First-principles data

| compound | symmetry | theory | average volume per atom [Å^3/atom] |
|---|---|---|---|
| Ti6Os7P5 | P-6 | r²SCAN | 14.1 |